Computed values

Ge4SeS3 (P-1), interstitial Pt, an ordered alloy / r²SCAN+rVV10 / distance from the Pt atom to its nearest neighbour, Ge (charge +2) 2.34 Å / distance from the Pt atom to its nearest neighbour, S (charge 0) 2.31 Å